* Sc2Hf3P6 (C2/m), interstitial He: r2SCAN meta-GGA (remark: in a cell of 22 atoms) single-atom helium binding energy in the host -0.49 eV, partial atomic volume of a single added He atom 3.6 Å3
* GeSi5N8 (Pm), interstitial He: r2SCAN meta-GGA single-atom helium binding energy in the host -0.40 eV, partial atomic volume of a single added He atom 0.6 Å3, change in total magnetic moment of the cell on adding one He atom 0.00 μB
* NiZrSiTe (P4/nmm), helium interstitial: r2SCAN meta-GGA (remark: in a cell of 16 atoms) single-atom helium binding energy in the host -2.29 eV, partial atomic volume of a single added He atom 9.4 Å3
* Y2CSe (P63/mmc), helium interstitial: r2SCAN meta-GGA single-atom helium binding energy in the host -1.57 eV, partial atomic volume of a single added He atom 4.8 Å3, change in total magnetic moment of the cell on adding one He atom 0.00 μB
* Al7Y2NaC7 (P-6m2), helium interstitial: r2SCAN meta-GGA single-atom helium binding energy in the host -0.85 eV, partial atomic volume of a single added He atom 4.6 Å3, change in total magnetic moment of the cell on adding one He atom 0.00 μB
* Sc8ThGe2S8 (P2/m), interstitial He: r2SCAN meta-GGA single-atom helium binding energy in the host -0.27 eV, partial atomic volume of a single added He atom 2.5 Å3, change in total magnetic moment of the cell on adding one He atom 0.00 μB
* anatase-type ZrO2 (I41/amd), interstitial He: r2SCAN meta-GGA single-atom helium binding energy in the host -0.77 eV, partial atomic volume of a single added He atom 1.3 Å3, change in total magnetic moment of the cell on adding one He atom 0.00 μB
* PaLuO4 (Pmmn), helium interstitial: r2SCAN meta-GGA single-atom helium binding energy in the host -0.97 eV, partial atomic volume of a single added He atom 1.9 Å3, change in total magnetic moment of the cell on adding one He atom 0.00 μB
* SnPdRhHf2As (R3m), helium interstitial: r2SCAN meta-GGA single-atom helium binding energy in the host -1.07 eV, partial atomic volume of a single added He atom 2.7 Å3, change in total magnetic moment of the cell on adding one He atom 0.00 μB
* Al3Zr12N4 (Pmm2), helium interstitial: r2SCAN meta-GGA single-atom helium binding energy in the host -1.46 eV, partial atomic volume of a single added He atom 4.5 Å3, change in total magnetic moment of the cell on adding one He atom 0.00 μB
* Al6IrNi6Si2 (R3m), helium interstitial: r2SCAN meta-GGA single-atom helium binding energy in the host -1.60 eV, partial atomic volume of a single added He atom 3.7 Å3, change in total magnetic moment of the cell on adding one He atom 0.00 μB
* La3YTi2O10 (Pm), interstitial He: r2SCAN meta-GGA single-atom helium binding energy in the host -0.48 eV, partial atomic volume of a single added He atom 3.8 Å3, change in total magnetic moment of the cell on adding one He atom 0.00 μB
* Hf2KN3 (P63/mmc), helium interstitial: r2SCAN meta-GGA single-atom helium binding energy in the host -1.11 eV, partial atomic volume of a single added He atom 3.0 Å3, change in total magnetic moment of the cell on adding one He atom 0.00 μB
* HfSc3N (P63/mmc), helium interstitial: r2SCAN meta-GGA single-atom helium binding energy in the host -1.51 eV, partial atomic volume of a single added He atom 3.5 Å3, change in total magnetic moment of the cell on adding one He atom 0.16 μB
* La3SiN4 (I4/mcm), interstitial He: r2SCAN meta-GGA single-atom helium binding energy in the host -1.00 eV, partial atomic volume of a single added He atom 3.3 Å3, change in total magnetic moment of the cell on adding one He atom 0.00 μB
* GaZr6N4 (Cmcm), interstitial He: r2SCAN meta-GGA single-atom helium binding energy in the host -2.89 eV, partial atomic volume of a single added He atom 4.5 Å3, change in total magnetic moment of the cell on adding one He atom 0.00 μB
* La5N4H (C2/m), helium interstitial: r2SCAN meta-GGA single-atom helium binding energy in the host -1.13 eV, partial atomic volume of a single added He atom 6.2 Å3, change in total magnetic moment of the cell on adding one He atom 0.00 μB
* MoTi8C6Sb2 (Cm), helium interstitial: r2SCAN meta-GGA single-atom helium binding energy in the host -0.41 eV, partial atomic volume of a single added He atom -0.9 Å3, change in total magnetic moment of the cell on adding one He atom 0.00 μB
* Hf6BaN9 (R-3), helium interstitial: r2SCAN meta-GGA single-atom helium binding energy in the host -0.08 eV, partial atomic volume of a single added He atom 0.8 Å3, change in total magnetic moment of the cell on adding one He atom 0.00 μB
* Sc6Zr2WC8 (C2/m), interstitial He: r2SCAN meta-GGA (remark: in a cell of 17 atoms) single-atom helium binding energy in the host -0.52 eV, partial atomic volume of a single added He atom 2.5 Å3
* Ti5Si3O (P63/mcm), helium interstitial: r2SCAN meta-GGA single-atom helium binding energy in the host -3.75 eV, partial atomic volume of a single added He atom 10.4 Å3, change in total magnetic moment of the cell on adding one He atom 0.00 μB
* Ca3MnN3 (P63/m), interstitial He: r2SCAN meta-GGA single-atom helium binding energy in the host -0.36 eV, partial atomic volume of a single added He atom 1.5 Å3, change in total magnetic moment of the cell on adding one He atom 0.00 μB
* CrTiO5 (Cc), interstitial He: r2SCAN meta-GGA single-atom helium binding energy in the host -0.43 eV, partial atomic volume of a single added He atom 10.6 Å3, change in total magnetic moment of the cell on adding one He atom 0.00 μB
* TaNaN2 (P41212), helium interstitial: r2SCAN meta-GGA single-atom helium binding energy in the host -0.73 eV, partial atomic volume of a single added He atom 4.6 Å3, change in total magnetic moment of the cell on adding one He atom 0.00 μB
* half-Heusler IrZrSb, helium interstitial: r2SCAN meta-GGA (remark: in a cell of 12 atoms) single-atom helium binding energy in the host -0.97 eV, partial atomic volume of a single added He atom 2.5 Å3
* Al2Ni10Y5 (Cm), helium interstitial: r2SCAN meta-GGA (remark: in a cell of 17 atoms) single-atom helium binding energy in the host -1.04 eV, partial atomic volume of a single added He atom 2.8 Å3
* ZrSc3N (P63/mmc), helium interstitial: r2SCAN meta-GGA single-atom helium binding energy in the host -1.49 eV, partial atomic volume of a single added He atom 3.7 Å3, change in total magnetic moment of the cell on adding one He atom 0.24 μB
* monoclinic ThC2, helium interstitial: r2SCAN meta-GGA (remark: in a cell of 18 atoms) single-atom helium binding energy in the host -1.96 eV, partial atomic volume of a single added He atom 9.8 Å3
* Si2ON2 (Imm2), helium interstitial: r2SCAN meta-GGA single-atom helium binding energy in the host -0.31 eV, partial atomic volume of a single added He atom 4.6 Å3, change in total magnetic moment of the cell on adding one He atom 0.00 μB
* NaTa7Nb2C9 (P1), interstitial He: r2SCAN meta-GGA single-atom helium binding energy in the host -3.27 eV, partial atomic volume of a single added He atom 5.8 Å3, change in total magnetic moment of the cell on adding one He atom 0.00 μB
* Ir2Rh5Ta4Hf2Sb7 (C2), helium interstitial: r2SCAN meta-GGA (remark: in a cell of 20 atoms) single-atom helium binding energy in the host -0.62 eV, partial atomic volume of a single added He atom 2.3 Å3
* Al5NiTi (P4/mmm), helium interstitial: r2SCAN meta-GGA (remark: in a cell of 14 atoms) single-atom helium binding energy in the host -1.81 eV, partial atomic volume of a single added He atom 5.0 Å3